Simulation summary

compound, symmetry, theory, computed band gap [eV]
Be4OSe3, P-43m, HSE06 hybrid DFT, 2.5